Calculated properties

compound, case, method, remark, "infrared intensity (per cell, field normal to the surface) [km/mol]"
"θ-TaN(0001), with a full layer of NH in the places of the next N", "band of the bend of NH bonded to three Ta (the 3rd highest in wavenumber of 3 such; 11 modes per cell), 0.9 nm² cell", GGA-PBEsol, "not checked against measurements; this method's intensities are noisy here, and weak ones by twofold or more; an idealized termination", 0.2